According to MS2, tetragonal TiAgAl5 in #123 (remark: doubtful: it includes the strain energy of another functional's geometry) has a formation energy from the elements of -0.1 eV/atom.
According to PET-MAD-S 1.6 (machine-learned potential), rhombohedral PdPbF6 in #166 has a formation energy from the elements of -1.9 eV/atom.
At the DFT-r2SCAN level, orthorhombic Ti3MoRu2 in #65 shows a formation energy from the elements of -0.6 eV/atom.
At the DFT-r2SCAN level, rhombohedral MgCd2Zn2Te5 in #160 shows a formation energy from the elements of -0.6 eV/atom.
According to AM05, tetragonal SrMgPd2Zn in #119 (remark: doubtful: it includes the strain energy of another functional's geometry) has a formation energy from the elements of -0.5 eV/atom.
According to DFT-PBEsol, tetragonal CsRbSr2Bi2 in #99 has a formation energy from the elements of -0.7 eV/atom.
At the WC level, tetragonal Pb3ZnSe4 in #121 (remark: doubtful: it includes the strain energy of another functional's geometry) shows a formation energy from the elements of -0.3 eV/atom.
At the DFT-HSE06 level, cubic ordered W0.75Mo0.25 in #223 (remark: doubtful: it includes the strain energy of another functional's geometry) shows a formation energy from the elements of 0.1 eV/atom.
According to BLYP, cubic Be2RuH6 in #225 has a formation energy from the elements of 0.2 eV/atom.
At the mBEEF level, orthorhombic FrLiHgTeSe in #20 shows a formation energy from the elements of -0.9 eV/atom.
At the DFT-r2SCAN level, tetragonal Cd4SSe2Te in #99 shows a formation energy from the elements of -0.6 eV/atom.
At the DFT (LDA) level, trigonal Zr2S in #164 shows a formation energy from the elements of -1.3 eV/atom.